Simulation summary

Q: What does r2SCAN give for SrLaAg2Ga2 (P-3m1) (+2.4% uniaxial strain along [11-20]) (remark: doubtful: the k-mesh, or the interpolation on it, may be too coarse)?
A: The strain energy E_s is 1.245 meV/atom and the uniaxial stress (+ tensile, − compressive) is 0.624 GPa.

Task: estimate the SCAN+rVV10 result for cubic SrTiO3 (Pm-3m) (+2.25% shear strain between [110] and [001]).
Answer: strain energy E_s 2.411 meV/atom and shearing stress 2.817 GPa

Task: estimate the PBEsol result for Ca2InSbO6 (C2/m) ((100) biaxial strain, ε = +0.8%).
Answer: strain energy E_s 1.453 meV/atom and average in-plane stress (tensile positive) 2.282 GPa

Task: estimate the PBEsol result for NaAgF6 (R-3) (+2% uniaxial strain along [1-100], other dimensions held).
Answer: strain energy E_s 0.302 meV/atom and uniaxial stress (+ tensile, − compressive) 0.323 GPa

Q: What does EAM (force field) give for Pt3Au2Cu (P-3m1) (-1% axial strain in the [1-100] direction)?
A: The strain energy E_s is 0.650 meV/atom and the uniaxial stress (+ tensile, − compressive) is -1.390 GPa.

Q: What does PBEsol give for Bi2OS2 (Ibam) (under +1.5% shear between [100] and [001])?
A: The strain energy E_s is 0.314 meV/atom and the shearing stress is 0.318 GPa.

Q: What does SCAN give for SnSi5 (P3m1) ((0001) biaxial strain, ε = -1.5%)?
A: The strain energy E_s is 6.415 meV/atom and the average in-plane stress (tensile positive) is -3.127 GPa.

Q: What does GFN1-xTB (tight binding) give for ordered Ga0.75Al0.25P (P-4m2) (biaxially strained by +1.5% in the (001) plane, cell otherwise fixed)?
A: The strain energy E_s is 4.695 meV/atom and the average in-plane stress (tensile positive) is 2.178 GPa.

Q: What does PET-MAD-S 1.6 (machine-learned potential) give for MgGeN2 (P3m1) (-3% uniaxial strain along [0001], other dimensions held)?
A: The strain energy E_s is 10.84 meV/atom and the uniaxial stress (+ tensile, − compressive) is -9.694 GPa.

Task: estimate the EAM (force field) result for CuAl2-type Zr2Ni (+2.25% axial strain in the [110] direction).
Answer: strain energy E_s 3.532 meV/atom and uniaxial stress (+ tensile, − compressive) 2.771 GPa

Q: What does r2SCAN give for spinel magnesium orthosilicate (+1.5% axial strain in the [111] direction)?
A: The strain energy E_s is 2.053 meV/atom and the uniaxial stress (+ tensile, − compressive) is 5.065 GPa.

Q: What does r2SCAN give for ordered In0.2Al0.8P (R3m) ((0001) biaxial strain, ε = +1%)?
A: The strain energy E_s is 2.479 meV/atom and the average in-plane stress (tensile positive) is 1.833 GPa.